[PBEsol] H6MgSr2 (P-3m1): Hill shear modulus = 40.74 GPa, isotropic Young's modulus in the Voigt–Reuss–Hill (VRH) scheme = 95.49 GPa, C11 = 101.8 GPa, C12 = 15.48 GPa, C13 = 26.12 GPa
[HSE06] Fe3Co4Ge2 (P-3m1) (remark: doubtful): ΔEf = -0.31 eV per atom
[HSE06] ordered ZnSe0.75Te0.25 (Cm): calculated lowest direct bandgap = 1.925 eV
[PBEsol] AlGaMgS2SeTe (P1), under biaxial strain of -1.6% in the (001) plane: volume = 24.6 Å^3/atom
[MACE-MPA-0 (machine-learned potential)] Cu2HgSeSnTe3 (Cm): ΔEf = -0.21 eV per atom
[LDA] Au2Br2Cl2Hg (C2): directionally averaged hole effective mass (harmonic mean) = 1.503 m_e
[PBEsol] Te3Y4 (R-3m): C33 = 89.67 GPa, C44 = 43.53 GPa, ν_VRH = 0.295, longitudinal wave velocity of the polycrystalline aggregate = 4.048 km/s, isotropic aggregate VS = 2.182 km/s, Debye characteristic temperature from elastic data = 235.2 K
[r²SCAN+rVV10] AgCoCuTi (P4mm): ΔEf = 0.04 eV per atom
[r²SCAN+SOC] MoP4TaW2 (P-6m2): ΔEf = -0.62 eV per atom
[PBEsol] Cs2KAt3 (P-3m1): electron effective mass = 0.27 m_e
[HSEsol+SOC] Ag3CaSi2 (Cmmm), with the lattice vectors of CaAg3Ga2: calculated bandgap = 0.00 eV
[GFN1-xTB (tight binding)] ordered ZrTa0.5Nb2.5S6 (P1): volume = 20.1 Å^3/atom
[r2SCAN] B2NiY (Amm2), ε_[100] = +1.5%, uniaxial (remark: without LO-TO splitting): highest optical phonon frequency at Γ = 1020 cm-1
[PBEsol] PtRh2Zn (Cmmm): ρ_calc = 14.00 g/cc, mean nearest-neighbour distance = 2.683 angstrom, lattice parameter along the a axis = 5.458 angstrom, unit-cell edge length b = 7.487 angstrom, lattice constant c = 2.707 angstrom, average of the 12 shortest interatomic distances from the Pt site = 2.694 angstrom
[r2SCAN] Ca2HfZrSb2P2 (P2/m): ΔEf = -1.10 eV per atom
[PBEsol] AgMg2Ni (P4/mmm): near-Fermi-level density of states (DOS, window half-width ≈ 0.2 eV) = 0.458 states/eV per atom, average vF = 6.354 10⁵ m/s, Hill shear modulus = 33.63 GPa, isotropic Young's modulus in the Voigt–Reuss–Hill (VRH) scheme = 88.88 GPa, C11 = 108.9 GPa, C12 = 67.99 GPa
[PBEsol] Au2S2Se2SiZn (C2), with the lattice vectors of Ag2ZnSiSe2S2 (remark: doubtful): orientationally averaged electronic relative permittivity εr,∞ = 9.784, orientationally averaged refractive index in the long-wavelength limit = 3.128
[PBEsol+D3(BJ)-ATM] InS2Sc (P63/mmc), -4.5% biaxial strain in (0001), no Poisson relaxation: energy difference ΔE with respect to the unstrained lattice = 38.36 meV per atom, average of the two in-plane principal stresses (tension taken as positive) = -7.355 GPa
[r2SCAN] AsCo3Mg2 (R-3m): ρ_calc = 6.192 g/cc, mean nearest-neighbour distance = 2.501 angstrom, lattice parameter along the a axis = 4.973 angstrom, lattice constant c = 11.28 angstrom, average of the 12 shortest interatomic distances from the Co site = 2.634 angstrom
[PBEsol] InNiY2 (P4/mmm) (remark: doubtful): average vF = 4.121 10⁵ m/s
[HSE12] ordered AgInSe0.5S1.5 (C2), under biaxial strain of +1.5% in the (001) plane: calculated bandgap = 1.71 eV
[HSE06] Mg2GeZnO4 (Pmm2) (remark: doubtful: it includes the strain energy of another functional's geometry): ΔEf = -1.80 eV per atom
[r2SCAN] Ag2Se3Ti (Imm2): ΔEf = -0.64 eV per atom
[PBEsol] HfMg2N4Ta (P2/m): compression modulus = 211 GPa
[r2SCAN] Rh3PtGa2 (P2/m) (remark: without LO-TO splitting): highest optical phonon frequency at Γ = 249 cm-1
[HSE06] FeIr3 (Fmmm) (remark: doubtful): maximum zone-centre vibrational frequency of the computational cell = 235.1 cm-1
[PET-OMAD-S (machine-learned potential)] HgPSb (P3m1): ΔEf = 0.07 eV per atom
[PBEsol] O8TaTi2Y (I-4m2): C13 = 128.6 GPa, C33 = 400.3 GPa, C44 = 40.55 GPa, ν_VRH = 0.357, longitudinal wave velocity of the polycrystalline aggregate = 7.090 km/s, isotropic aggregate VS = 3.347 km/s
[HSE12s] Ta3In (P4/mmm), +2.4% uniaxial strain along [001], other dimensions held: near-Fermi-level density of states (DOS, window half-width ≈ 0.2 eV) = 0.440 states/eV per atom, average vF = 4.628 10⁵ m/s
[Stillinger-Weber (force field)] ordered Cd0.75Zn0.25S0.75Te0.25 (P3m1) (remark: without LO-TO splitting): highest optical phonon frequency at Γ = 439 cm-1
[GAM] Au2BaSnTe4 (I222) (remark: doubtful: it relaxed to a cell whose proportions differ from the given one's by over 8%): electron effective mass = 0.40 m_e
[AM05] Au4In7Pd (P-43m): volume = 22.4 Å^3/atom